DFT results

r²SCAN gives LaH3 in Fm-3m an average volume of lanthanum atoms by Bader partitioning of 19.5 Å³ and an average volume of hydrogen atoms by Bader partitioning of 7.9 Å³.

r²SCAN predicts that Pd₃S (palladium sulfide) in I4̄ has an imaginary part of the interband dielectric function at 3 eV of 13 and an imaginary part of the interband dielectric function at 5 eV of 5.6.

r²SCAN gives TiTaCAs in P6̄m2 a Fermi-level density of states g(EF) in the presence of SOC of 0.20 per eV per atom.

r²SCAN predicts that BaAu₂InGe (barium gold indium germanide) in P4/nmm has an elastic stiffness C11 of 104 GPa, an elastic stiffness C12 of 38.7 GPa, an elastic stiffness C13 of 60.5 GPa, an elastic stiffness C33 of 95.7 GPa, an elastic stiffness C44 of 33.8 GPa and an elastic stiffness C66 of 21.3 GPa.